First-principles data

Zn₄SeS₃ [No. 160], Li on the Zn site
functional: derived from HSE06 and from a hydrogen-like model (on r²SCAN's band mass)
depth of the dopant acceptor level from the nearest band edge: 0.13 eV

Mg₆Pd₅HfBr₃₆ [No. 150], Li on the Mg site
functional: derived from HSE06, and from the study of a defect (r²SCAN+rVV10, against HSE06's band edges, with one trapped carrier's self-interaction removed)
depth of the dopant acceptor level from the nearest band edge: 0.96 eV

Cd₄PS₂Cl [No. 82], Na on the Cd site
functional: derived from HSE06, and from the study of a defect (r²SCAN+rVV10, against HSE06's band edges, with one trapped carrier's self-interaction removed)
depth of the dopant acceptor level from the nearest band edge: 0.81 eV

SnGe₃(SeO₃)₈ [No. 14], As on the Se site
functional: derived from HSE06, and from the study of a defect (r²SCAN+rVV10, against HSE06's band edges, with one trapped carrier's self-interaction removed)
depth of the dopant acceptor level from the nearest band edge: 2.48 eV

PbMg₄Zn₁₄Sn₃Te₂O₃₂ [No. 5], Li on the Zn site
functional: derived from HSE06, and from the study of a defect (r²SCAN, against HSE06's band edges, with one trapped carrier's self-interaction removed)
depth of the dopant acceptor level from the nearest band edge: 1.12 eV

BiAsO₃ [No. 33], Ge on the As site
functional: derived from HSE06, and from the study of a defect (r²SCAN, against HSE06's band edges)
depth of the dopant acceptor level from the nearest band edge: 2.01 eV

Sr₁₂Ga₈Al₆O₃₂Te [No. 82], Na on the Sr site
functional: derived from HSE06, and from the study of a defect (r²SCAN, against HSE06's band edges, with one trapped carrier's self-interaction removed)
depth of the dopant acceptor level from the nearest band edge: 1.11 eV

Ba₂MgH₂Se₂ [No. 139], K on the Ba site
functional: derived from HSE06, and from the study of a defect (r²SCAN, against HSE06's band edges)
depth of the dopant acceptor level from the nearest band edge: 1.46 eV